orthorhombic TaWAs2 [Pmm2, no. 25] (-3.6% (100) biaxial strain, out-of-plane dimension fixed) was studied in r2SCAN meta-GGA, where its theoretical band gap equals 0.00 eV. Within PBE+D3(BJ), WMoS2Se2 [P-6m2] (+2% uniaxial strain along [1-100]) (remark: doubtful) is found to have a static dielectric constant of 13.4. Within PBE+U, orthorhombic AgCdVO4 [Pnma, no. 62] (-3.6% uniaxial deformation along [001], cell otherwise fixed) is found to have an electron effective mass of 0.93 electron masses. tetragonal Cs3Cu2FeF9 [P4/mmm, no. 123] was studied in PBE+U, where its formation energy equals -2.48 eV per atom. Fe7Ru [P-6m2] was studied in PET-OMat-S (machine-learned potential), where its formation energy equals 0.08 eV per atom. hexagonal TiSb [P63/mmc, no. 194] was studied in DFT (PBE), where its density of states within about 0.2 eV of the Fermi level equals 0.682 states/eV per atom. Within CHGNet 0.3.0 (machine-learned potential), TaNbO5 [P2/m] is found to have a volume of 18.3 Å³ per atom. RuMoGeSi3 [P4mm] was studied in PET-OMat-S (machine-learned potential) (remark: without LO-TO splitting), where its highest zone-center phonon equals 371 cm⁻¹. Within EAM (force field), hexagonal Mg2Pd [P6222, no. 180] (remark: doubtful: it relaxed to a cell whose proportions differ from the given one's by over 8%) is found to have a bulk modulus of 60 GPa. Within rev-vdW-DF2, hexagonal B2NAs [P-6m2, no. 187] is found to have a formation energy of 0.68 eV per atom. tetragonal CaIrSi3 [I4mm, no. 107] was studied in LAK, where its density of states within about 0.2 eV of the Fermi level equals 0.362 states/eV per atom. Ga2BAs3 [P3m1] (+1% biaxial strain in the (0001) plane) was studied in HSE06 hybrid DFT, where its theoretical smallest direct gap equals 0.505 eV. Within MACE-MPA-0 (machine-learned potential), monoclinic TaPO [P21/c, no. 14] (remark: doubtful: it relaxed to a cell whose proportions differ from the given one's by over 8%) is found to have a volume of 14.4 Å³ per atom. Within DFT (PBE), monoclinic Si3C2Ge [Cm, no. 8] (at p = 9 GPa) is found to have a density of states within about 0.4 eV of the Fermi level of 0.178 states/eV per atom. Within SevenNet-l3i5 (machine-learned potential), TiSi3C3Sn [P3m1] (remark: without LO-TO splitting) is found to have a highest zone-center phonon of 811 cm⁻¹. Within DFT (PBEsol), InB3N2P2 [Amm2] is found to have a volume of 12.0 Å³ per atom.